DFT results

Mg3Cd2Zn3O8 (space group Cm)
functional: PBEsol
atomic volume: 12.9 A^3/atom